DD-PBE0 predicts that amorphous indium hafnium oxide (In:Hf = 5:1 in atomic ratio) with interstitial hydrogen (mean of the samples) (remark: a learned potential made the glass; not checked against measurements; some of its traps are shallow in r2SCAN, and may ionise in a larger cell) has a depth of the thermodynamic transition level ε(+1/-1) below the CBM, using the most stable site for each charge of -0.33 eV. PBEsol gives Ar randomly substituted for Ru in Ru [P6$_{3}$/mmc] (c = 3.1/100 per lattice site) a minimum Ar–Ar nearest-neighbor distance of 2.52 angstrom, a smallest separation between any argon atom and its nearest ruthenium neighbour of 2.43 angstrom and a minimum Ru–Ru nearest-neighbor distance of 2.47 angstrom. r2SCAN gives Rh substituting for Ga in beta-Ga$_{2}$O$_{3}$ (gallium site having 6 oxygen neighbours, mean distance 2.00 Å, excess of spin-up over spin-down worth 2 μB at charge +2 and 1 μB at charge +1) (remark: one charge would lose its carrier to a band; such values missed their lab check) a Franck–Condon relaxation energy in charge state +2 after a vertical transition from charge state +1 of 0.51 eV, a HR factor, q = +2, starting at the q = +1 geometry of 9.5, an effective phonon energy ħΩ in charge state +2, along the +2/+1 configuration coordinate of 37 meV, a Franck–Condon relaxation energy in charge state +1 after a vertical transition from charge state +2 of 0.60 eV, a HR factor, q = +1, starting at the q = +2 geometry of 11 and an effective phonon energy ħΩ in charge state +1, along the +2/+1 configuration coordinate of 41 meV. r2SCAN+rVV10 on rev-vdW-DF2 geometries predicts that an ordered monolayer of the phosphonic acid C6H2F5O3P (R-PO(OH)2 → RPO3H* + H*, R = pentafluorophenyl, H* on a surface anion) on clean monoclinic HfO$_{2}$(001) (remark: this kind of calculation missed its lab check; at one density or more, protons moved, so the layer isn't quite the equation's product; at one density or more, includes a rearrangement of the surface; at one density or more, the reference surface relaxed to a lower form) has a molecular areal density of lowest energy per molecule (candidates 1.9, 2.53 and 3.79) of 1.90 molecules/nm². harmonic transition-state theory on optB88-vdW//rev-vdW-DF2 predicts that the reaction CH3CH2O* → CH3CHO* + H* on Pt(111) (remark: the same calculation in rev-vdW-DF2 missed its lab check on barriers) has a 200 °C forward rate constant, log10(k/s⁻¹) of 12.4, a 300 °C forward rate constant, log10(k/s⁻¹) of 12.5, a 400 °C forward rate constant, log10(k/s⁻¹) of 12.6 and a 300 °C reverse rate constant per site at unit coverages, log10(k/s⁻¹) of 8.9. rev-vdW-DF2//r2SCAN+rVV10 gives GaEt3 adsorbed on bare AlN(10-10) (molecularly adsorbed at 1.08 per nm²) (remark: not checked against measurements; at best metastable, as a reacted form is lower in r2SCAN+rVV10) an adsorption energy E$_{ads}$ (negative = exothermic) of -2.44 eV. r2SCAN+rVV10 gives the band of the antisymmetric Si-C stretch of CH3 bonded to Si (mixed with the rock of CH3 bonded to Si; 2 modes per cell) at the reacting site after the step O-H* + SiMe3(NMe2) → O-SiMe3* + HNMe2 on hydroxylated monoclinic ZrO2(-111), with 4.5 bridging OH per nm² (1.3 nm² cell) (remark: such values missed their lab check in r2SCAN+rVV10; the product may have lower forms) an intensity-weighted average harmonic wavenumber of 684 cm-1 and a harmonic freq. (deuterated, H → D) of 560 cm-1. HSE06 on r2SCAN geometries gives Mg on Si's site at the perfect screw dislocation in Si [Fd-3m] (Burgers vector 1/2⟨110⟩, line along ⟨110⟩, core structure: glide set, reconstructed with a double period, one defect per 15.4 Å of line) (remark: the same calculation in r2SCAN missed its lab check) a segregation energy to the dislocation with E$_{F}$ at VBM + 0.22 eV, sign chosen so that positive means attraction of 1.50 eV and a segregation energy to the dislocation with E$_{F}$ at VBM + 0.95 eV, sign chosen so that positive means attraction of 1.04 eV. PBE0-D3(BJ) on r2SCAN+rVV10 geometries gives the reaction Si-O + NH3 → Si-NH2 + H-O of one molecule with one Si-O bond in a-CaMgSi$_{2}$O$_{6}$ (averaged over 3 representative bonds) (remark: the same calculation in r2SCAN+rVV10 missed its lab check on reaction energies; a learned potential made the glass; the search is unsure in glasses with a metal; at some sites it includes a lasting rearrangement of the glass) a Δ$_{r}$E relative to the infinitely separated molecule and glass, negative if exoergic of 1.08 eV. r2SCAN + T-matrix and Boltzmann transport predicts that Ge substituting for Zn in zinc-blende ZnSe [F-43m] (defects of charge +2 at 1 × 10²⁰ cm⁻³, no scattering by free electrons or holes) (remark: this method missed its lab check on dopants that give free carriers; the defect's scattering is probably a little low; the change in the bonds probably reaches beyond the atoms calculated) has a mean phonon-defect scattering rate τ⁻¹ at a frequency of 0.5 THz of 0.019 ns⁻¹, a mean phonon-defect scattering rate τ⁻¹ at a frequency of 1 THz of 0.34 ns⁻¹, a mean phonon-defect scattering rate τ⁻¹ at a frequency of 1.5 THz of 5.7 ns⁻¹, a mean phonon-defect scattering rate τ⁻¹ at a frequency of 2 THz of 58 ns⁻¹ and a mean phonon-defect scattering rate τ⁻¹ at a frequency of 3 THz of 37 ns⁻¹. harmonic transition-state theory on rev-vdW-DF2 gives the reaction CH3CH2I* → C2H5* + I* on Ir(111) precovered with 3.1 acac per nm² (1.61 nm² cell, acac: acetylacetonate) (remark: this method missed its lab check on clean surfaces' barriers; the layer has a lower arrangement that the search missed; the layer rearranges into a higher form than its reference, and a lower one may exist; the search may have missed a lower arrangement of the layer; further bonds break past the saddle) a 200 °C forward rate constant, log10(k/s⁻¹) of 3.4, a 300 °C forward rate constant, log10(k/s⁻¹) of 4.8, a 400 °C forward rate constant, log10(k/s⁻¹) of 5.8 and a log10(reaction probability per collision from the gas) at 300 °C, site blocking by the layer ignored of -8.7. LAK on r2SCAN geometries predicts that crystalline InGaZnO$_{4}$ (R3m) at a substitutional Y doping level of 1.4×10²¹/cm³ (In-site fraction 11.1%) (non-SOC calculation, crystal with distinct Ga and Zn layers, ordered array of charge-neutral dopants, undoped lattice constants from r2SCAN) (remark: the same calculation in HSE06 missed its lab check) has a calculated Δ(E$_{C}$ − E$_{V}$) on doping for the host-like band edges of 0.147 eV. HSE06 predicts that a pair made of Sn substituting for In and N substituting for O in cubic In$_{2}$O$_{3}$ (charge +1, spin 1/2, on the In site with 6 O at a mean 2.18 Å, about C1 symmetry, nucleus: O with 1 Sn at 2.11 Å and 3 In at 2.21 to 2.29 Å, 2.82 Å from the atom with the most spin) has a ¹⁷O Fermi contact term of -8.99 MHz, a uniaxial hyperfine constant b of the oxygen-17 nucleus (A∥ = a + 2b) of -7.52 MHz, a ¹⁷O quadrupole coupling constant of 2.72 MHz, an EFG asymmetry (V$_{xx}$ − V$_{yy}$)/V$_{zz}$ of 0.36, a Voronoi spin population of the atom of 0.040 electrons and a local s-channel spin population (PAW-sphere projection) of 0.001 electrons. r2SCAN+rVV10 gives Nb on W's site beside F on Se's site in free-standing monolayer 2H-WSe$_{2}$ (remark: a lower bound, as the guest's own compounds aren't counted; not checked against measurements) a formation energy in the neutral charge state (W-rich, bcc Nb and F$_{2}$ gas as the Nb and F reservoirs) of -3.92 eV and a formation energy in the neutral charge state (Se-rich, bcc Nb and F$_{2}$ gas as the Nb and F reservoirs) of -4.73 eV. PBEsol predicts that the band of the Al-F stretch of F bonded to Al and Mo (the lower in wavenumber of 2 such; 3 modes per cell) at the reacting site after the step MoF6 → MoF5* + F* on bare Al(111) (1.1 nm² cell) (remark: not checked against measurements; the product may have lower forms) has an integrated IR absorption intensity per cell, polarised along the surface normal of 4.0 km/mol. r2SCAN-D4//ωB97X-D3(BJ) predicts that the gas-phase formation of GeH$_{3}$I and AlHI$_{2}$ from GeH$_{4}$ and AlI$_{3}$ via ligand exchange (remark: not checked against measurements) has an enthalpy of the singlet transition state relative to the separated reactants at 298 K of 78.5 kJ mol⁻¹.